First-principles data

1. zinc-blende AlAs (F-43m), Hf migration by the vacancy mechanism, path: the lowest for long-range travel, on Al's site, paired with a vacancy of Al, charge -2: HSE06 (remark: not checked against measurements) migration barrier E_m 1.88 eV, activation volume for migration (positive when the barrier increases with pressure) 3.8 Å³, minimum ∂E_m/∂ε_biax over orientations, (001) plane, tensile strain positive -56 meV/%, dE_m/dε for in-plane biaxial strain, (001) plane (ε > 0 in tension, max. over orientations) 57 meV/%, smallest signed change in migration barrier per unit tensile strain over all orientations, uniaxial stress along [110] -37 meV/%, maximum strain derivative of the migration barrier over orientations, uniaxial stress along [110] (tensile strain positive) 62 meV/%
2. CdTe, Sc_Cd defect, charge +1, atom: Cd with 4 Te at 2.82 to 2.90 Å, 4.7 Å from the defect: r2SCAN QTAIM atomic charge of Cd in the ground state 0.60 e, Bader charge difference Δq of Cd (defective minus pristine crystal) 0.00 e
3. zircon-type HfSiO4, La_Hf defect, charge +1, spin 1, about C1 symmetry, nucleus: La with 8 O at 2.31 to 2.46 Å, part of the defect, 4.84 Å from the atom with the most spin: PBEsol on HSE06 geometries (remark: the defect's images may have set the spin's place; the isotropic part lacks core polarization) ¹³⁹La isotropic hyperfine coupling constant 4.75 MHz, ¹³⁹La dipolar hyperfine term A_dip (A∥ = A_iso + 2A_dip) -7.92 MHz
4. amorphous In-Ga-Zn-O (In:Ga:Zn = 4:1:1), O atom (bonded to 1 In, 1 Ga and 1 Zn; 2.60 Å from the defect) at interstitial H (charge -1; as H on metal; nearest metals In at 1.8 Å, Zn at 2.0 Å, In at 2.6 Å, Ga at 3.0 Å and Ga at 3.2 Å): HSE06 on r2SCAN geometries (remark: such values missed their lab check; a learned potential made the glass; usually not the lowest form at this charge) C_Q (e²qQ/h) of ¹⁷O 6.13 MHz
5. the reaction CH3CH2OH* → CH2CH2OH* + H* on Mo(110) precovered with 2.7 CH2CHCH2 per nm², 1.12 nm² cell: rev-vdW-DF2 (remark: this method missed its lab check on clean surfaces' barriers) forward activation barrier from the adsorbed reactant 0.69 eV, E_a,rev (from separately adsorbed products) 1.05 eV, change in transition-state energy from the clean surface, with both energies relative to the gas 0.31 eV
6. bare Cu(100), ordered monolayer of the carboxylic acid C8H8O2 (R-COOH → RCOO* + ½ H2, R = benzyl), 5.26 molecules per nm², 2 per cell: rev-vdW-DF2 (remark: this kind of calculation missed its lab check; such changes were mostly too negative) work-function modification Δϕ due to the coating -0.61 eV
7. reaction Hf(N(CH3)2)3(Cp)* + H* → Hf(N(CH3)2)3* + CpH* on Hf/N-terminated HfN(100): harmonic transition-state theory on optB88-vdW//rev-vdW-DF2 (remark: the same calculation in rev-vdW-DF2 missed its lab check on barriers; the path may rise further; only an estimate, as no saddle converged) log10 of the forward rate constant in s⁻¹ at 200 °C, per site at unit coverages -18.4, log10 of the forward rate constant in s⁻¹ at 300 °C, per site at unit coverages -13.2, log10 of the forward rate constant in s⁻¹ at 400 °C, per site at unit coverages -9.5, log10 k_b (s⁻¹ per site, unit coverages) at 300 °C -17.3
8. amorphous In-Ga-Zn-O (In:Ga:Zn = 1:4:1), O atom (bonded to 3 Ga; 2.43 Å from the defect) at an O vacancy holding one H (charge -1; as H on metal; the missing O was bonded to 3 Ga; nearest metals Ga at 1.6 Å, Ga at 1.7 Å, Ga at 2.1 Å, Ga at 3.4 Å and Ga at 3.5 Å): r2SCAN (remark: such values missed their lab check; a learned potential made the glass; metals trap two of the electrons, and in HSE06 such forms are almost never as stable as charge +1) C_Q (e²qQ/h) of ¹⁷O 5.91 MHz, η_Q 0.16
9. reaction Pt(CH3)3(Cp)* → Pt(CH2)(CH3)2(Cp)* + H* on Si-terminated PtSi(011) (axes b < a < c) precovered with 5.7 I per nm², lateral cell area: 1.58 nm²: harmonic transition-state theory on optB88-vdW//rev-vdW-DF2 (remark: the same calculation in rev-vdW-DF2 missed its lab check on clean surfaces' barriers; the surface itself rearranges; may be too fast, as any rise to the separated fragments isn't counted) decadic logarithm of the forward rate coefficient in s⁻¹ at 200 °C -13.1, decadic logarithm of the forward rate coefficient in s⁻¹ at 300 °C -8.9, decadic logarithm of the forward rate coefficient in s⁻¹ at 400 °C -5.8
10. GaP, Cu_Ga defect, charge 0, spin 1, about C3v symmetry, nucleus: Ga with 4 P at 2.36 to 2.38 Å, 3.81 Å from the atom with the most spin, mean of 6 alike: DD-PBE0 on HSE06 geometries (remark: sensitive to the k-mesh; the isotropic part lacks core polarization) ⁶⁹Ga isotropic hyperfine coupling -8.94 MHz, ⁶⁹Ga anisotropic hyperfine parameter b (A∥ = a + 2b) 2.87 MHz
11. amorphous Ga2O3, O atom (bonded to 3 Ga; 3.18 Å from the defect) at interstitial H (charge -1; as H on metal; nearest metals Ga at 1.6 Å, Ga at 2.5 Å, Ga at 3.0 Å, Ga at 3.2 Å and Ga at 3.3 Å): r2SCAN (remark: such values missed their lab check; a learned potential made the glass; usually not the lowest form at this charge; includes a lasting rearrangement of the glass; the sign means little, as η is near 1) C_Q (e²qQ/h) of ¹⁷O 5.06 MHz, η_Q 0.98
12. low quartz (SiO2), As_Si-Sn_Si complex, ground-state structure at each charge state q: DD-r2SCAN (remark: not checked against measurements) relaxation volume at charge +1, Fermi level at the top of the valence band 6.8 Å³, relaxation volume for q = +1, E_F at the CBM 27.4 Å³, strain derivative of the defect formation energy, dE_f/dε, for biaxial tension in the (001) plane, q = +1, E_F at the VBM -20 meV/%, lowest slope of formation energy vs. tensile strain among defect orientations, uniaxial stress along [100], charge +1, Fermi level at the valence band maximum -38 meV/%, max ∂E_form/∂ε for [100] uniaxial stress, tension positive, maximum taken over orientations, charge state q = +1, ε_F = VBM 39 meV/%
13. adsorbed palladium cluster of 2 atoms on clean GaAs(110), most favorable adsorption geometry found, cluster unreacted with the surface: r2SCAN+rVV10 (remark: this method missed its lab check; an atom lies within the surface) average adatom–adatom binding energy per atom of the cluster, isolated-adatom reference (positive = attractive) -0.11 eV, single-atom removal energy, referenced to an isolated adatom on the surface -0.22 eV, average binding energy per atom of the supported cluster, free-atom reference (positive = bound) 3.82 eV
14. amorphous CaMgSi2O6 network, reaction Ca-O + HF → Ca-F + H-O of one molecule with one Ca-O bond, at one 2.45 Å bond picked for a low product, with the attacked Ca bonded to 5 O, and the leaving O to 1 Si, 1 Mg and 1 Ca at angles of 98° and 137° to the bond, in the product: r2SCAN+rVV10 (remark: a learned potential made the glass; other bonds change too; the molecule falls apart with no barrier) separation between the Ca under attack and the departing O 3.32 Å, distance of the molecule's fluorine atom from the attacked calcium atom 2.22 Å, interatomic distance between the reacting molecule's F and the migrating H 2.90 Å, r(leaving O···transferred H) 0.98 Å
15. monoclinic HfO2, V_Hf-H_i complex, spin-polarized, total moment 0 μB at charge state -1 and 1 μB at charge state -2, not the lowest-energy structure but a metastable one at charge state -2: r2SCAN (remark: one charge is never the lowest (negative U); from an extrapolated curve; such values missed their lab check) E_rel (q = -1, from the q = -2 geometry) 2.37 eV, E_rel (q = -2, from the q = -1 geometry) 4.10 eV
16. wurtzite GaN (P63mc), Fe on Ga's site next to interstitial Li, charge 0, Cs symmetry, local vibrational mode: the 2nd highest of 6, mostly of atoms other than the defect's Li: PBEsol at r2SCAN's lattice (remark: may lie within the host's longitudinal optical band) harmonic vibrational frequency 728 cm⁻¹
17. substitutional Hf on an Zn site near the amorphous HfO2/amorphous InGaZn4O7 interface, d = 0.2 Å from interface 1 (a-HfO2 side), 4-coordinated by O, E_F = E_V of a-InGaZn4O7, reservoirs hcp Hf and hcp Zn: r2SCAN (remark: one site in one model; not checked against measurements) ΔE_f, charge state +2 -8.48 eV
18. supported In_3 cluster on θ-TaN(0001) terminated by a complete NH layer at the next N positions, lowest-energy flat-lying configuration: PBEsol (remark: an idealized termination) min. d(In–In), intracluster 3.10 Å, nearest-neighbour distance to surface H 2.37 Å, Bader charge transfer from the cluster to the support (positive when the cluster loses electrons) 1.49 e, sum of the Hirshfeld spin moments of the cluster atoms 0.0 μ_B, E_adh (vs. isolated cluster at its as-adsorbed geometry, positive if bound) 2.50 eV
19. amorphous In-Ga-Zn-O (In:Ga:Zn = 1:3:6), O atom (bonded to 1 Ga and 2 Zn; 2.13 Å from the defect) at an O vacancy (charge +2; the missing O was bonded to 2 Ga and 2 Zn; nearest metals Zn at 2.1 Å, Ga at 2.5 Å, Zn at 2.5 Å, Ga at 3.3 Å and Ga at 3.3 Å): r2SCAN (remark: such values missed their lab check; a learned potential made the glass; includes a lasting rearrangement of the glass) C_Q (e²qQ/h) of ¹⁷O -3.90 MHz, η_Q 0.60
20. amorphous In-Ga oxide (In:Ga = 1:2), Ga atom (bonded to 5 O; to 4 O without the defect; 3.36 Å from the defect) at an O vacancy with one H 3.6 Å away (charge -1; as H on metal; the missing O was bonded to 1 In and 2 Ga; the metals nearest to the vacant site are In at 1.5 Å, Ga at 1.7 Å, In at 2.5 Å, Ga at 3.0 Å and Ga at 3.3 Å): r2SCAN (remark: such values missed their lab check; a learned potential made the glass; metals trap two of the electrons, and in HSE06 such forms are almost never as stable as charge +1) gallium-71 quadrupolar coupling C_Q -17.8 MHz, η_Q 0.77
21. bare Co(0001), C atom (bonded to 3 H and C) of intact adsorbed BuOH, coverage 1.19 per nm²: r2SCAN on r2SCAN+rVV10 geometries (remark: the hole is probably overscreened in this small cell) q_Bader(C) with the core hole (hole charge included) -1.11 e, adsorbate's uptake of Bader electrons in response to core ionisation (overstates the charge transfer) 0.31
22. amorphous gallium zinc oxide with an atomic Ga:Zn ratio of 1:1, O atom (bonded to 4 Zn; 2.67 Å from the defect) at interstitial H (charge -1; as H on metal; nearest metals Ga at 1.5 Å, Zn at 2.1 Å, Ga at 2.7 Å, Zn at 2.9 Å and Ga at 3.1 Å): r2SCAN (remark: not checked against measurements; a learned potential made the glass; usually not the lowest form at this charge; includes a lasting rearrangement of the glass; without the cell's charged background, about 0.2 eV higher per unit of positive charge; with the core hole its sign may differ) initial-state O 1s core-level binding energy shift relative to the O average in the defect-free film -0.12 eV, initial-state contribution to the O 1s binding energy shift, referenced to the same atom with no defect present 0.16 eV
23. amorphous ZrO2 on amorphous Al2O3, Al atom (bonded to 3 O at 1.86 to 1.90 Å and 1 Zr at 3.03 Å; 1.7 Å from the defect's centre; 1.7 Å into the amorphous Al2O3 from the interface) at an O vacancy (charge -1; spin moment 1 μB; 0.1 Å into the amorphous Al2O3 from the interface) in a stack: r2SCAN ΔSCF on HSE06 geometries (remark: atoms' shifts narrowly missed their lab check; one small model of the interface; the mean of any spin-split line; the frozen core made Al's shifts 12% off in test molecules) Al 2p binding energy shift relative to the average inside the defect-free amorphous Al2O3 -1.52 eV
24. phosphorus adatom on aluminum (110): r2SCAN+rVV10 (remark: not checked against measurements) E_ads (vs. isolated atom, negative = bound) -4.615 eV
25. bare amorphous InGaZnO4, loss peak (mostly the antisymmetric C-H stretch of CH3 bonded to Al) in the infrared difference spectrum (after less before, reacting groups only, field normal to the surface, 20 cm-1 line width) of the step AlMe2* → AlMe* + Me* (earlier: AlMe3 monomer dissociates at its bond to Me), 1.2 nm² cell: r2SCAN+rVV10 (remark: such values missed their lab check in r2SCAN+rVV10; one small patch, and a learned potential made the glass; the product may have lower forms) harmonic frequency 3069 cm⁻¹
26. amorphous In-Ga-Zn-O (In:Ga:Zn = 2:2:1), O atom (neighbours Ga at 1.86 Å (which has 5 O), Ga at 1.90 Å (5 O), Zn at 2.02 Å (5 O)), non-defective cell, melt-quench realization 5, spectrum broadened by 1 eV, photon energies calibrated using the experimental ZnO peak: LAK with a full core hole on r2SCAN geometries (remark: not checked against measurements; a learned potential made the glass) peak absorption cross section at the oxygen K edge (1st peak out of 4) 1.15 Mb, σ_abs at O K-edge peak 2 of 4 0.81 Mb, σ_abs at the 3rd of 4 O K-edge peaks 0.57 Mb, peak absorption cross section σ_peak at the oxygen K edge (4th peak out of 4) 0.48 Mb
27. amorphous indium gallium oxide with an atomic In:Ga ratio of 2:1, O atom (bonded to 1 In and 2 Ga; to 2 In and 1 Ga without the defect; 3.50 Å from the defect) at interstitial H (charge -1; as a hydroxyl; nearest metals In at 2.6 Å, In at 2.6 Å, Ga at 2.8 Å, Ga at 2.9 Å and In at 2.9 Å): LAK on r2SCAN geometries (remark: such values missed their lab check; a learned potential made the glass; it may ionize in a larger cell; metals trap two of the electrons, and in HSE06 such forms are almost never as stable as charge +1; includes a lasting rearrangement of the glass) C_Q (e²qQ/h) of ¹⁷O 4.48 MHz
28. the aqueous cleavage of the Si-O bond of Si(OH)3-OC(O)CH3 (a cluster model of deposited SiO2) by water, 3 further explicit waters, in pure water, associative path: ωB97M-V/SMD//B3LYP-D4 (remark: this method missed its lab check; rough, as its top isn't a saddle) gas-phase electronic contribution to the activation free energy at 25 °C 22.6 kJ mol⁻¹, implicit solvation term in ΔG‡ (25 °C) -19.8 kJ mol⁻¹, ZPE contribution to ΔG‡ at 25 °C 0.5 kJ mol⁻¹, thermal enthalpy correction to ΔG‡ (excluding ZPE) at 25 °C -1.7 kJ mol⁻¹, entropy term (-TΔS) of the free energy barrier at 25 °C 45.0 kJ mol⁻¹
29. bixbyite Y2O3, Al_Y-H_i complex, charge 0, spin 1/2, on the Y site with 6 O at a mean 2.28 Å, about C1 symmetry, nucleus: O with 1 H at 1.90 Å and 3 Y at 2.19 to 2.21 Å, 1.9 Å from the atom with the most spin: HSE06 (remark: this charge is never the stable one) principal component of A(¹⁷O) with the smallest absolute value -25.8 MHz, intermediate-magnitude principal value of the ¹⁷O hyperfine tensor -26.7 MHz, ¹⁷O A-tensor eigenvalue of largest magnitude -154 MHz, core spin-polarisation contribution to A_iso(¹⁷O) 36.6 MHz
30. Ta substituting for Si at the (131) twin boundary in C54 TiSi2, one solute atom per 0.73 nm², with a the shortest axis and c the longest: RPBE (remark: not checked against measurements) energy of the solute at its most stable segregation site minus that on a substitutional site in bulk TiSi2 -0.95 eV
31. 3C-SiC (F-43m), Co_Si defect, 3C polytype, charge 0, spin 1/2, about Cs symmetry, nucleus: Co with 4 C at 1.93 to 1.94 Å, part of the defect and with the most spin: HSE06 (remark: not checked against measurements) C_Q(⁵⁹Co) -101 MHz, quadrupolar asymmetry parameter η_Q 0.08
32. amorphous In-Ga-Zn-O (In:Ga:Zn = 10:1:1), O atom (bonded to 3 In and 1 Ga at 1.84 to 2.36 Å), no defects, quench #7: r2SCAN (remark: such values missed their lab check; a learned potential made the glass) C_Q (e²qQ/h) of ¹⁷O -2.24 MHz, η_Q 0.31